Simulation summary

[PBE0-D3(BJ) on r2SCAN+rVV10 geometries] amorphous SiO2, one HCl molecule, at one cell's bottleneck, in a ring of 7 Si and 7 O atoms, centred 2.22 Å from the nearest atom of the undisturbed glass, closest contact H to O 2.04 Å (remark: not checked against measurements; a learned potential made the glass): barrier to permeation (highest point of the easiest path through the glass, relative to the free gas) = 1.36 eV, barrier to diffusion (highest point of the easiest path through the glass, relative to the lowest site) = 1.77 eV